First-principles data

## bare monoclinic HfO2(-111), W atom (in Cl5W; bonded to 5 Cl, and to O of the surface) of reacted WCl6 (split into Cl5W (on Hf and O) and Cl (on Hf)), coverage 0.76 per nm²
r2SCAN ΔSCF on r2SCAN+rVV10 geometries results
remark: not checked against measurements; other products may be lower; less sure for a transition metal in a compound
initial-state contribution to the W 4f7/2 core-level shift relative to W bonded to 6 Cl in gas-phase WCl₆: -0.82 eV